Calculated properties

Calculations on an O atom (neighbours In at 2.07 Å (which has 6 O), In at 2.10 Å (5 O), In at 2.12 Å (5 O); 2.43 Å from the defect) at an O vacancy (charge +2; the missing O was bonded to 2 In, 1 Ga and 1 Zn; nearest metals Zn at 2.2 Å, In at 2.5 Å, In at 2.6 Å, Ga at 3.0 Å and Ga at 3.3 Å) in amorphous InGaZnO4 of low density (5.53 g/cm³) (1 eV broadening, energy scale calibrated to ZnO's measured peak) with r²SCAN with a full core hole (remark: not checked against measurements; a learned potential made the glass; includes a lasting rearrangement of the glass) yield an O K-edge σ_abs at peak 1 of 2 of 0.79 Mb and an O K-edge absorption cross section at the 2nd of 2 peaks of 0.88 Mb.